Computed values

DFT (PBEsol) gives a neutral vacancy on the Ga sublattice (V_Ga) (next to 1 Ga, 1 Ir and 7 Sc) in Ga₃IrSc₃ [C2/m, #12] (42-atom cell, from the pure elements) an E_form of 1.35 eV. DFT (PBEsol) predicts that the (100) surface of Au₃BaGe [I4mm, #107] (11.9 Å film) has a WF of 3.82 eV. rVV10 predicts that In₆SSe₈ [Cm, #8] has an electronic DOS in a window of about ±0.4 eV centered on the Fermi energy of 0.129 states/eV per atom. HISS predicts that the (11-20) surface of Ti₂CSb [R-3m, #166] (4.8 Å film) has a WF of 4.18 eV. HSE06+D3(BJ) predicts that a neutral O interstitial in In4TeSe2S [Pm] (32-atom cell) has a calculated max. energy gap near EF of 1.112 eV and a calculated ε(lowest unoccupied) − ε(highest occupied) of 1.112 eV. DFT-LDA gives a Sb dopant on a Ge site (Sb_Ge) in SnIn₂GeTe₄ [P2/m, #10] (1 in 4) an electronic DOS in a window of about ±0.4 eV centered on the Fermi energy of 0.402 states/eV per atom. r2SCAN meta-GGA predicts that the (010) surface of Sc6Ir5Pt [Cmmm] (19.9 Å film) has an electronic DOS in a window of about ±0.2 eV centered on the Fermi energy of 0.541 states/eV per atom. DD-RSH-CAM gives a P dopant on a S site (P_S) in MoK₂O₃S [P-1, #2] (1 in 4) a calculated ε(lowest unoccupied) − ε(highest occupied) of 3.217 eV, a cell spin magnetic moment of 1 Bohr magnetons and a max. atomic spin moment ms of 0.453 Bohr magnetons.